First-principles data

r²SCAN predicts that LaTaO₄ (lanthanum tantalate) (P2/c) (uniaxial [001] strain of +1%, laterally clamped) has a mean electron effective mass of 1.67 electron masses.